First-principles data

| crystal | symmetry | method | remark | formation energy [eV atom⁻¹] |
|---|---|---|---|---|
| K₂Cu₂Si₃C | #107 | MS2 | doubtful: it includes the strain energy of another functional's geometry | 0.81 |